Calculated properties

* free-standing (101) slab of polar orthorhombic (Pca21) HfO<sub>2</sub> with 10 cation layers, polar axis c, bare: r²SCAN+rVV10 (remark: not checked against measurements; it may have no barrier to the lower form; only metastable) average Bader charge on the cations of cation plane 7, counting from the surface with positive polarization charge 2.66 e, average Bader charge on the cations of cation plane 8, counting from the surface with positive polarization charge 2.67 e, average Bader charge on the cations of cation plane 9, counting from the surface with positive polarization charge 2.64 e, average Bader charge on the cations of cation plane 10, counting from the surface with positive polarization charge 2.59 e
* second intermediate in the aqueous cleavage of the Si-O bond of SiF3-OAs(OH)2 (a cluster model of arsenic-doped oxide) by water (helped by H3PO4), 3 further explicit waters, etchant at 1 mol/L, associative path; at this point: adduct: B3LYP-D4/C-PCM Si-O bond distance (bond to the leaving group) 1.671 angstrom
* SrCd2 [Imma], r2SCAN structure, axes a < b < c: HSE06 (ρ₀λ)_a, constant mean free path 19.0 ×10⁻¹⁶ Ω m², (ρ₀λ)_b, constant mean free path 20.9 ×10⁻¹⁶ Ω m², resistivity–mean free path product for transport along c, constant-λ approximation 19.7 ×10⁻¹⁶ Ω m², ρλ product (constant mean free path, from the direction-averaged conductivity) 19.8 ×10⁻¹⁶ Ω m²
* reaction Ni(CH<sub>2</sub>CHCH<sub>2</sub>)(CH<sub>2</sub>CCH<sub>2</sub>)* → Ni(CH<sub>2</sub>CHCH<sub>2</sub>)* + CH<sub>2</sub>CCH<sub>2</sub>* on Ni-terminated δ-Ni<sub>2</sub>Si(100) (axes b < a < c): RPBE//rev-vdW-DF2 (remark: this method puts whole depositions too far uphill) reaction energy at infinite separation of the adsorbed species -0.01 eV